Calculated properties

Calculations on LaAu2Cd2 intermetallic [Fmmm] with MACE-MPA-0 (machine-learned potential) yield an atomic volume of 24.1 A^3/atom. With optB88-vdW, we obtain for Cu4Si (copper silicide) [I4/m] (+1.5% uniaxial strain along [001]) an atomic volume of 12.2 A^3/atom. Calculations on Zn2ScIn3O8 (zinc scandium indium oxide) [R-3m] with HSE06 yield an atomic volume of 12.5 A^3/atom. With r2SCAN+rVV10, we obtain for HfNb5Au2 intermetallic [P-4m2] an atomic volume of 18.0 A^3/atom. Calculations on La4Zn4As3P [Imm2] with r2SCAN yield an atomic volume of 22.1 A^3/atom. Calculations on TiHg2Cu3 intermetallic [P-3m1] with r2SCAN+SOC yield an atomic volume of 15.2 A^3/atom. With SevenNet-0 (machine-learned potential), we obtain for BaSr2AlO (barium strontium aluminum oxide) [P4/mmm] an atomic volume of 30.0 A^3/atom. Calculations on AlTaSe4 (aluminum tantalum selenide) [P2/c] with r2SCAN yield an atomic volume of 22.7 A^3/atom. Calculations on Cd2MgSe3 (cadmium magnesium selenide) [Imm2] with r2SCAN yield an atomic volume of 27.9 A^3/atom. Calculations on Ta2CN [P3m1] with AM05 yield an atomic volume of 13.2 A^3/atom. Calculations on ordered InZr0.5Ti0.5 [P4mm] with PET-OMAD-S (machine-learned potential) yield an atomic volume of 21.2 A^3/atom. With MS-B86bl, we obtain for CoPd3Si8 (cobalt palladium silicide) [Pm-3m] an atomic volume of 15.0 A^3/atom.